Calculations on NO/α-quartz SiO$_{2}$(0001) (bare, Si–O–Si-terminated) (adsorbed as the whole molecule, 0.70 per square nanometre) with r2SCAN+rVV10 yield an energy cost of deforming the surface to its adsorbed geometry of 0.00 eV, an energy cost of distorting the adsorbate from its free geometry to its adsorbed geometry of 0.00 eV, an interaction energy between the deformed adsorbate and the deformed surface of -0.14 eV, a non-local dispersion part of the adsorption energy of -0.08 eV, a ΔZPE of adsorption of 0.02 eV and a largest harmonic wavenumber of the adsorbed species of 1951 cm-1.
With r2SCAN+rVV10, we obtain for CF$_{2}$ adsorbed on the clean, buckled-dimer Si(100)-p(2×2) surface (adsorbed as the whole molecule, 0.85 per square nanometre) an energy cost of deforming the surface to its adsorbed geometry of 0.34 eV, an energy cost of distorting the adsorbate from its free geometry to its adsorbed geometry of 0.16 eV, an interaction energy between the deformed adsorbate and the deformed surface of -3.11 eV, a non-local dispersion part of the adsorption energy of -0.14 eV, a ΔZPE of adsorption of 0.08 eV and a largest harmonic wavenumber of the adsorbed species of 1093 cm-1.